{"formula": "K3Cu3As2", "sg": "R-3m", "xc": "GLLB-SC", "electron effective mass m* [mₑ]": 0.49}
{"formula": "Y2GeSiO7", "sg": "Cm", "case": "+1% biaxial strain in the (010) plane, other dimensions held", "xc": "DFT (PBE)", "energy difference ΔE with respect to the unstrained lattice [meV/atom]": 2.358, "mean in-plane stress σ_∥ (positive = tensile) [GPa]": 3.002}
{"formula": "GeSi3C6", "sg": "Cm", "case": "+1.2% biaxial strain in the (010) plane", "xc": "r2SCAN meta-GGA", "longest C bond length in the first coordination shell [Å]": 1.661, "out-of-plane strain ε_⊥ for the (010) orientation [%]": -1.349}
{"formula": "Ti4C3N", "sg": "Pm-3m, no. 221", "xc": "PET-OMat-S (machine-learned potential)", "bulk modulus [GPa]": 251}
{"formula": "ScGa", "sg": "Pm-3m, no. 221", "xc": "r2SCAN meta-GGA", "c44 [GPa]": 73.37, "ν_VRH": 0.315}
{"formula": "AuSn3", "sg": "Fm-3m, no. 225", "xc": "r2SCAN meta-GGA", "remark": "doubtful: it includes the strain energy of another functional's geometry", "ΔH_f [eV per atom]": 0.2}
{"formula": "In2GaAlN4", "sg": "Cm, no. 8", "case": "biaxially strained by +2.4% in the (001) plane", "xc": "PET-OMat-S (machine-learned potential)", "V/N [A^3/atom]": 14}
{"formula": "HfNbC2", "sg": "P-6m2, no. 187", "case": "in the TiNbC2 lattice", "xc": "PET-OMat-S (machine-learned potential)", "lowest zone-center optical phonon frequency (negative if imaginary) [cm⁻¹]": 127.2}